With PBEsol at r2SCAN's lattice, we obtain for As on Si's site next to interstitial C in diamond cubic Si in Fd-3m (charge -1, Cs symmetry, local vibrational mode: the highest of 2) an ω_harm (64-site cell, 1 k-point) of 962 cm-1. Calculations on the C_{Si}-C_{O} associate in α-quartz silica (charge +2, C1 symmetry, local vibrational mode: the highest of 4) with RPBE at r2SCAN's lattice (remark: its lab check passed, but had no case like this) yield a ν_harm of 1571 cm-1.